Calculated properties

According to HSE06, the Al$_{Ga}$–V$_{Zn}$ center in indium gallium zinc oxide (P2/m) (Ga and Zn ordered in rows, charge -1, spin 1/2, about C1 symmetry, nucleus: Ga with 5 O at 1.87 to 2.15 Å, 1.9 Å from the atom with the most spin) (remark: this charge is never the stable one) has a quadrupole coupling eQVzz/h of ⁶⁹Ga of -11.3 MHz, a field-gradient asymmetry η of 0.68, a net spin on the atom (in its Voronoi cell) of -0.009 electrons, a net s spin on the atom (in its PAW sphere) of -0.006 electrons, a net p spin on the atom (in its PAW sphere) of -0.010 electrons and a net d spin on the atom (in its PAW sphere) of 0.003 electrons.
According to DD-PBE0 on HSE06 geometries, B on Ga's site next to interstitial N in wurtzite GaN (P63mc) (charge 0, spin 1/2, about Cs symmetry, nucleus: Ga with 4 N at 1.91 to 1.95 Å, 3.64 Å from the atom with the most spin, mean of 2 alike) has a quadrupole coupling eQVzz/h of ⁶⁹Ga of -10.5 MHz and a net spin on the atom (in its Voronoi cell) of 0.001 electrons.
According to PBEsol on HSE06 geometries, the Al$_{Ga}$–O$_{i}$ center in beta-gallium sesquioxide (charge +1, spin 1/2, on the Ga site with 6 O at a mean 2.00 Å, about C1 symmetry, nucleus: Ga with 4 O at 1.79 to 2.06 Å, 2.41 Å from the atom with the most spin) has a quadrupole coupling eQVzz/h of ⁶⁹Ga of 73.0 MHz and a net spin on the atom (in its Voronoi cell) of -0.001 electrons.